Simulation summary

Formula; Space group; Case; Functional; Remark; Result
Nb₂W₂MoC₅; P3m1, no. 156; -; r²SCAN; -; "cell length a 2.964 Å; lattice parameter c 14.27 Å"
GeSi7; C2/m; -; r²SCAN; -; "cell length a 6.698 Å; cell parameter along the b axis 3.867 Å; lattice parameter c 25.37 Å"
In₄GaAl₂As₇; Cm, no. 8; Si_As (site 3 of 7), sublattice concentration 1/21; r²SCAN; -; "cell length a 13.87 Å; cell parameter along the b axis 4.185 Å; lattice parameter c 12.55 Å; mean distance between the dopant and its 4 nearest neighbours 2.474 Å; relative change in volume per atom -0.003 %"
NaScIn₂Cl₆; R3, no. 146; -; r²SCAN; -; "cell length a 7.339 Å; lattice parameter c 17.62 Å"
WRh₃; P6₃/mmc, no. 194; Mo_W, sublattice concentration 1/6; r²SCAN; -; "cell length a 5.465 Å; lattice parameter c 4.341 Å; mean distance between the dopant and its 12 nearest neighbours 2.708 Å; relative change in volume per atom -0.043 %"
Ag₄Cu₅; Cm, no. 8; -; r²SCAN; -; "cell length a 4.017 Å; cell parameter along the b axis 4.014 Å; lattice parameter c 15.82 Å"
A15 V₃Pt; -; Pd_V, sublattice concentration 1/24; r²SCAN; -; "cell length a 4.789 Å; mean distance between the dopant and its 14 nearest neighbours 2.804 Å; relative change in volume per atom 0.338 %"
Pd₉Au₂Ag; P4/mmm, no. 123; In_Au, with 12.5% indium; r²SCAN; -; "cell length a 3.964 Å; lattice parameter c 11.86 Å; mean distance between the dopant and its 12 nearest neighbours 2.801 Å; relative change in volume per atom 0.159 %"
Ti₂Si; P6₃/mmc, no. 194; -; r²SCAN; -; "cell length a 4.424 Å; lattice parameter c 5.295 Å; density 4.581 g cm⁻³; average nearest-neighbour interatomic distance 2.585 Å; smallest interatomic separation 2.554 Å"
CuGa4Al; I4/mcm; In substituting for Ga, 6.25% In; r²SCAN; -; "cell length a 6.310 Å; lattice parameter c 10.09 Å; mean distance between the dopant and its 9 nearest neighbours 2.873 Å; relative change in volume per atom 2.071 %"
thortveitite-type indium germanate; -; Li_Ge, sublattice concentration 1/6; HSE06; -; "cell length a 6.568 Å; cell parameter along the b axis 8.866 Å; lattice parameter c 5.060 Å; mean distance between the dopant and its 4 nearest neighbours 1.840 Å; relative change in volume per atom 0.984 %"
ordered Zr₀.₅Ti₀.₅PdCuAl; P4̄m2, no. 115; W_Ti, sublattice concentration 1/4; r²SCAN; -; "cell length a 4.378 Å; lattice parameter c 6.269 Å; mean distance between the dopant and its 8 nearest neighbours 2.643 Å; relative change in volume per atom -0.058 %"
LuAlB₂O₆; R3̄, no. 148; Cl_O, sublattice concentration 1/24; HSE06; -; "cell length a 4.717 Å; lattice parameter c 15.19 Å; mean nearest-neighbor distance dNN of the dopant site 1.981 Å; relative change in volume per atom 2.944 %"
MgGdAg; P31m, no. 157; Hf_Gd, sublattice concentration 1/9; GGA-PBEsol; not the ground state; "cell length a 7.580 Å; lattice parameter c 4.118 Å; mean distance between the dopant and its 11 nearest neighbours 3.153 Å; relative change in volume per atom -2.067 %"
In₂AlAs₂Sb; Cm, no. 8; S_As (next to 1 Al and 3 In), sublattice concentration 1/12; r²SCAN; -; "cell length a 14.34 Å; cell parameter along the b axis 4.310 Å; lattice parameter c 6.115 Å; mean distance between the dopant and its 4 nearest neighbours 2.628 Å; relative change in volume per atom 0.553 %"
Mn3FeAl4; P4/mmm; Zn substituting for Fe, 1 in 4; GGA-PBEsol; -; "cell length a 2.775 Å; lattice parameter c 13.01 Å; mean distance between the dopant and its 8 nearest neighbours 2.536 Å; relative change in volume per atom 2.534 %"
MgNi₂Si₂; I4/mmm, no. 139; Zn_Si, sublattice concentration 1/10; r²SCAN; -; "cell length a 3.792 Å; lattice parameter c 9.656 Å; mean distance between the dopant and its 5 nearest neighbours 2.381 Å; relative change in volume per atom 0.413 %"
Sc₂NiAl₄Ge₂; I4/mmm, no. 139; -; r²SCAN; -; "cell length a 4.028 Å; lattice parameter c 18.70 Å; density 4.397 g cm⁻³; average nearest-neighbour interatomic distance 2.542 Å; smallest interatomic separation 2.402 Å"
BaCa₂Au₂; I4/mmm, no. 139; -; r²SCAN; -; "cell length a 4.833 Å; lattice parameter c 13.35 Å"
Y8ZnP3Te4; R-3m; -; r²SCAN; -; "cell length a 8.321 Å; lattice parameter c 21.07 Å"
TiMo₂Ge₆; C222, no. 21; As_Ge (next to 5 Ge, 2 Mo and 3 Ti), sublattice concentration 1/24; r²SCAN; -; "cell length a 4.897 Å; cell parameter along the b axis 8.427 Å; lattice parameter c 6.664 Å; mean distance between the dopant and its 10 nearest neighbours 2.746 Å; relative change in volume per atom 0.097 %"
ReSTe; F4̄3m, no. 216; Cu_Re, with 25% copper; r²SCAN; -; "cell length a 10.43 Å; mean distance between the dopant and its 3 nearest neighbours 2.434 Å; relative change in volume per atom 6.966 %"
RbKAgP; Amm2, no. 38; Ca_Rb, sublattice concentration 1/8; r²SCAN; -; "cell length a 5.970 Å; cell parameter along the b axis 10.03 Å; lattice parameter c 7.768 Å; mean distance between the dopant and its 15 nearest neighbours 3.682 Å; relative change in volume per atom -2.503 %"
LiLaNiSn; F4̄3m, no. 216; -; GGA-PBEsol; -; "cell length a 6.703 Å; density 7.128 g cm⁻³; average nearest-neighbour interatomic distance 2.903 Å; average bond length from La to its 8 closest atoms 2.903 Å"